{"compound": "TaRh6In5", "space_group": "Cmmm", "system": "(010) facet", "method": "RPBE", "RPBE adsorption energy of H [eV]": -0.17, "RPBE adsorption energy of S [eV]": -0.58, "difference in energy of adsorption (H minus S) at the GGA-RPBE level [eV]": 0.41}
{"compound": "NiAs-type PtSb", "space_group": "P63/mmc", "system": "(10-10) facet", "method": "RPBE", "RPBE adsorption energy of H [eV]": -0.03}
{"compound": "Ru3GaGe2", "space_group": "Cmmm", "system": "(100) facet", "method": "RPBE", "RPBE adsorption energy of H [eV]": -0.25, "RPBE adsorption energy of S [eV]": -1.04, "difference in energy of adsorption (H minus S) at the GGA-RPBE level [eV]": 0.79}
{"compound": "Hf2TiN3", "space_group": "P-3m1", "system": "(10-12) surface, slab: large", "method": "RPBE", "RPBE adsorption energy of H [eV]": -0.44}
{"compound": "Ir6ZnAl5", "space_group": "Cmmm", "system": "(201) facet", "method": "RPBE", "RPBE adsorption energy of H [eV]": -0.61, "RPBE-calculated adsorption energy E_ads for OH [eV]": -0.20, "DFT-RPBE adsorption energy of atomic hydrogen minus that of OH [eV]": -0.42}
{"compound": "Mo2GaB2", "space_group": "I-4m2", "system": "(001) facet, slab: large", "method": "RPBE", "RPBE adsorption energy of H [eV]": -0.24}
{"compound": "Ta7WSi16", "space_group": "P222", "system": "(311) facet, slab: large", "method": "RPBE", "RPBE adsorption energy of H [eV]": -0.28, "RPBE adsorption energy of S [eV]": -1.60, "difference in energy of adsorption (H minus S) at the GGA-RPBE level [eV]": 1.32}
{"compound": "TbRuAsO", "space_group": "P4/nmm", "system": "(001) facet", "method": "RPBE", "RPBE adsorption energy of H [eV]": -0.61}
{"compound": "Mg2Ti3Pt23", "space_group": "P2/m", "method": "RPBE", "RPBE adsorption energy of H [eV]": -0.45, "RPBE-calculated adsorption energy E_ads for OH [eV]": -0.49, "DFT-RPBE adsorption energy of atomic hydrogen minus that of OH [eV]": 0.04}
{"compound": "ScTiAsP", "space_group": "P4/nmm", "system": "(001) surface, slab: large", "method": "RPBE", "RPBE adsorption energy of H [eV]": 0.55, "RPBE-calculated adsorption energy E_ads for CO [eV]": -0.66, "DFT-RPBE adsorption energy of atomic hydrogen minus that of CO [eV]": 1.21}
{"compound": "Cr2CoB2", "space_group": "P4/mbm", "system": "(201) surface", "method": "RPBE", "RPBE adsorption energy of H [eV]": -0.56, "RPBE adsorption energy of N [eV]": -0.89, "difference in energy of adsorption (H minus N) at the GGA-RPBE level [eV]": 0.33}
{"compound": "Co8Al7", "space_group": "I4/mmm", "system": "(001) facet", "method": "RPBE", "RPBE adsorption energy of H [eV]": -0.41, "RPBE adsorption energy of N [eV]": -1.15, "difference in energy of adsorption (H minus N) at the GGA-RPBE level [eV]": 0.74}
{"compound": "LiNdSi", "space_group": "P4/nmm", "system": "(001) facet, slab: large", "method": "RPBE", "RPBE adsorption energy of H [eV]": 0.17, "RPBE-calculated adsorption energy E_ads for CO [eV]": -0.61, "DFT-RPBE adsorption energy of atomic hydrogen minus that of CO [eV]": 0.78}
{"compound": "Mn2FeAlC", "space_group": "P4/mmm", "system": "(100) facet", "method": "RPBE", "RPBE adsorption energy of H [eV]": -0.05}
{"compound": "CaLaPTe", "space_group": "R3m", "system": "(11-20) surface", "method": "RPBE", "remark": "relaxed again to a volume 10% larger than its try's", "RPBE adsorption energy of H [eV]": 0.43}
{"compound": "NiPtPb3", "space_group": "Pnma", "system": "(100) surface", "method": "RPBE", "remark": "relaxed again to a volume 9% larger than its try's", "RPBE adsorption energy of H [eV]": -0.06}
{"compound": "Rb2BaAu4", "space_group": "Immm", "system": "(001) surface", "method": "RPBE", "remark": "relaxed again to a c axis 7% longer than its try's", "RPBE adsorption energy of H [eV]": -0.01, "RPBE adsorption energy of O [eV]": 1.15, "difference in energy of adsorption (H minus O) at the GGA-RPBE level [eV]": -1.16}
{"compound": "Ni6Cd2TlSn2", "space_group": "R-3m", "system": "(0001) facet", "method": "RPBE", "remark": "relaxed again to a volume 8% larger than its try's", "RPBE adsorption energy of H [eV]": 0.50}
{"compound": "Pt2Si", "space_group": "I4/mmm", "method": "RPBE", "remark": "−0.47 eV on another face", "RPBE adsorption energy of H [eV]": 0.03}
{"compound": "ordered RhGa0.5Al0.5", "space_group": "P4/mmm", "system": "slab: large", "method": "RPBE", "RPBE adsorption energy of H [eV]": -0.33, "RPBE adsorption energy of S [eV]": -1.24, "difference in energy of adsorption (H minus S) at the GGA-RPBE level [eV]": 0.90}
{"compound": "MnFe3As8", "space_group": "P2/m", "system": "(110) facet, slab: large", "method": "RPBE", "RPBE adsorption energy of H [eV]": -0.04, "RPBE adsorption energy of Cl [eV]": -0.58, "difference in energy of adsorption (H minus Cl) at the GGA-RPBE level [eV]": 0.54}
{"compound": "NiIn3", "space_group": "P-3m1", "system": "(10-11) facet", "method": "RPBE", "remark": "relaxed again to a volume 8% larger than its try's", "RPBE adsorption energy of H [eV]": 0.17}
{"compound": "Sr2NbO4", "space_group": "Cmce", "system": "(010) facet, slab: large", "method": "RPBE", "RPBE adsorption energy of H [eV]": -0.61}
{"compound": "Ba8Pt3P", "space_group": "R-3m", "system": "(0001) facet", "method": "RPBE", "RPBE adsorption energy of H [eV]": -0.29, "RPBE-calculated adsorption energy E_ads for CO [eV]": -0.56, "DFT-RPBE adsorption energy of atomic hydrogen minus that of CO [eV]": 0.27}
{"compound": "VSb2", "space_group": "I4/mcm", "system": "(110) facet, slab: large", "method": "RPBE", "RPBE adsorption energy of H [eV]": -0.42}
{"compound": "SmZr2N3", "space_group": "P-3m1", "system": "(01-12) facet, slab: large", "method": "RPBE", "RPBE adsorption energy of H [eV]": -0.26}
{"compound": "SrLaPTe", "space_group": "P4/nmm", "system": "(001) facet", "method": "RPBE", "remark": "relaxed again to a volume 10% larger than its try's", "RPBE adsorption energy of H [eV]": 1.79}
{"compound": "ZrGeSb", "space_group": "P4/nmm", "system": "(001) facet, slab: large", "method": "RPBE", "RPBE adsorption energy of H [eV]": 0.09, "RPBE-calculated adsorption energy E_ads for OH [eV]": 0.32, "DFT-RPBE adsorption energy of atomic hydrogen minus that of OH [eV]": -0.24}
{"compound": "Ni4Ga3Sn2", "space_group": "I4/mmm", "system": "(001) facet, slab: large", "method": "RPBE", "RPBE adsorption energy of H [eV]": 0.77}
{"compound": "Hf3TaC4", "space_group": "Cmmm", "system": "(201) facet", "method": "RPBE", "RPBE adsorption energy of H [eV]": -0.07}
{"compound": "CuInS2", "space_group": "Pna21", "system": "(010) facet", "method": "RPBE", "RPBE adsorption energy of H [eV]": 0.42}
{"compound": "BaNiP", "space_group": "Cmce", "system": "(100) surface", "method": "RPBE", "RPBE adsorption energy of H [eV]": -0.04}